First-principles data

Task: estimate the r2SCAN meta-GGA result for the (11-20) Zr5CuPb3 surface in No. 193.
Answer: surface energy σ 1.48 J m-2

Task: estimate the r2SCAN meta-GGA result for the (213) KMoN2 surface in No. 122.
Answer: surface energy σ 0.67 J m-2

Q: What does r2SCAN meta-GGA give for the (01-15) surface of PrNi3 in R-3m?
A: The surface energy σ is 1.41 J m-2.

Q: What does r²SCAN+rVV10 give for the (110) In2SbP surface in No. 122?
A: The surface energy σ is 0.66 J m-2.

Task: estimate the r2SCAN meta-GGA result for the (120) surface of Mg3WN4 in Pmn21.
Answer: surface energy σ 1.34 J m-2

Q: What does r²SCAN+rVV10 give for the (110) surface of Cu2GaBSe4 in I-4?
A: The surface energy σ is 0.53 J m-2.

Task: estimate the r2SCAN meta-GGA result for the (100) TaW5 surface in No. 65.
Answer: surface energy σ 3.45 J m-2

Task: estimate the r²SCAN+rVV10 result for the (100) surface of MgHgTe2 in I-42d.
Answer: surface energy σ 0.37 J m-2

Task: estimate the r2SCAN meta-GGA result for the (011) surface of AgV2O6 in P-1.
Answer: surface energy σ 0.46 J m-2

Task: estimate the r²SCAN+rVV10 result for the (10-11) surface of RbYO2 in R-3m.
Answer: surface energy σ 0.98 J m-2

Task: estimate the r²SCAN+rVV10 result for the (021) surface of MoNi3 in Pmmn (no spin).
Answer: surface energy σ 2.93 J m-2

Q: What does r2SCAN meta-GGA give for the (001) Y2Ti2O5S2 surface in No. 139?
A: The surface energy σ is 0.33 J m-2.

Task: estimate the r²SCAN+rVV10 result for the (001) surface of Mg2HgCd2Se5 in I-4m2 (remark: may be polar).
Answer: surface energy σ 1.40 J m-2

Q: What does r2SCAN meta-GGA give for the (11-23) Ti3Ir3Al2 surface in No. 166?
A: The surface energy σ is 1.40 J m-2.

Task: estimate the r²SCAN+rVV10 result for the (111) Li2InBi surface in No. 225 (remark: perhaps lowered by a distortion).
Answer: surface energy σ 0.52 J m-2

Task: estimate the r²SCAN+rVV10 result for the (131) BaCu2GeTe4 surface in No. 40.
Answer: surface energy σ 0.41 J m-2

Task: estimate the r²SCAN+rVV10 result for the (10-10) Nd6Ge3S14 surface in No. 143.
Answer: surface energy σ 0.69 J m-2

Task: estimate the r²SCAN+rVV10 result for the (110) CuCd2InSe4 surface in No. 121.
Answer: surface energy σ 0.51 J m-2

Task: estimate the r2SCAN meta-GGA result for the (0001) CdZr2Ti2N3 surface in No. 194.
Answer: surface energy σ 1.63 J m-2

Task: estimate the r2SCAN meta-GGA result for the (211) surface of B2 HfCo in Pm-3m.
Answer: surface energy σ 2.46 J m-2

Task: estimate the r2SCAN meta-GGA result for the (201) SrIr2O6 surface in No. 62.
Answer: surface energy σ 1.10 J m-2

Q: What does r2SCAN meta-GGA give for the (0001) Sc3AgGa2 surface in No. 164?
A: The surface energy σ is 1.34 J m-2.

Q: What does r2SCAN meta-GGA give for the (100) CsNbN2 surface in No. 227?
A: The surface energy σ is 1.39 J m-2.

Q: What does r²SCAN+rVV10 give for the (211) B2 RuGa surface in No. 221?
A: The surface energy σ is 2.51 J m-2.

Task: estimate the r²SCAN+rVV10 result for the (101) surface of NbRhGe in Pnma.
Answer: surface energy σ 2.64 J m-2

Task: estimate the r²SCAN+rVV10 result for the (001) PbTe2 surface in No. 140.
Answer: surface energy σ 0.40 J m-2

Task: estimate the r2SCAN meta-GGA result for the (110) Ti2SiAs3 surface in No. 115.
Answer: surface energy σ 1.09 J m-2

Task: estimate the r2SCAN meta-GGA result for the (101) surface of K3W2N5 in I41 (remark: may be polar).
Answer: surface energy σ 0.84 J m-2

Task: estimate the r²SCAN+rVV10 result for the (201) Bi3AsTe3 surface in No. 11.
Answer: surface energy σ 0.30 J m-2

Task: estimate the GGA-PBEsol result for the (001) Hf4NbN5 surface in No. 87.
Answer: surface energy σ 1.62 J m-2

Q: What does r²SCAN+U give for the (021) surface of Ca3Fe4V6O24 in P-1?
A: The surface energy σ is 0.59 J m-2.

Q: What does r2SCAN meta-GGA give for the (01-15) Fe3CoGa surface in No. 166?
A: The surface energy σ is 2.27 J m-2.